Calculations on Zn at the In position (Zn_In) in hexagonal Zr5InPb3 (P63/mcm, hexagonal) (1 out of 4) with HSE06 yield a ΔE_sub of -0.23 eV.

With HSE06, we obtain for Ni at the Cu position (Ni_Cu) in monoclinic YCuW2O8 (P2/c, monoclinic) (1 out of 4) (remark: doubtful: it includes the strain energy of another functional's geometry) a ΔE_sub of -0.23 eV.

With vdW-DF2, we obtain for a neutral Sn monovacancy (V_Sn) (site 2 of 2) in triclinic TiSn2PtSe8 (P1, triclinic) (24-atom supercell, referenced to the pure elements) (remark: doubtful: it includes the strain energy of another functional's geometry) an E_form of 1.31 eV.

Calculations on Nb3Au (Pm-3n) with PBEsol+DMFT yield a maximum PM-phase persistent d-shell moment of 0.203 Bohr magnetons and a largest instantaneous d-electron local moment of 1.758 Bohr magnetons.